First-principles data

When Ag5InSn2 in Pmm2, No. 25 is calculated with PET-OMAD-S (machine-learned potential), the lowest q = 0 optical phonon frequency ν_opt (minus sign if imaginary) is 40.47 cm-1.
When SnCd3Se2Te2 in P4mm, No. 99 (+1% biaxial strain in the (001) plane) is calculated with rev-vdW-DF2, the cell length a is 4.269 Å, the lattice constant c is 11.86 Å, the crystallographic density Dx is 6.677 g/cm^3, the average nearest-neighbor distance ⟨dNN⟩ is 2.876 Å, the minimum first-shell distance around Se is 2.821 Å and the longest Se–X distance (X = first-shell neighbor) is 3.019 Å.